optB88-vdW//rev-vdW-DF2 predicts that the bond-breaking step CH<sub>3</sub>OH* → CH<sub>2</sub>OH* + H* on fluorine-precovered iridium (111), 13.6 F nm⁻² (cell cross-section 1.03 nm^2) (remark: not checked against measurements) has a reaction energy with each species adsorbed separately of 0.12 eV.
rev-vdW-DF2 predicts that MoBr* + H* → Mo* + HBr* on Mo(321) (remark: this method puts whole depositions too far uphill) has a reaction energy with each species adsorbed separately of 2.72 eV.
rev-vdW-DF2 predicts that the elementary step Al(N(CH<sub>3</sub>)<sub>2</sub>)2(C5H5)* → Al(N(CH<sub>3</sub>)<sub>2</sub>)2* + C5H5* over IrAl(110) with mixed Al/Ir termination (remark: this method puts whole depositions too far uphill) has a reaction energy with each species adsorbed separately of -0.43 eV.
RPBE//rev-vdW-DF2 gives the reaction cyclo[CH(O)CH2CH2CHCHCH2CH2CH]* + O* → cyclo[CCH2CH2CH(O)CHCH2CH2CH]* + OH* on Ru(0001) (remark: not checked against measurements) a reaction energy with each species adsorbed separately of 0.30 eV.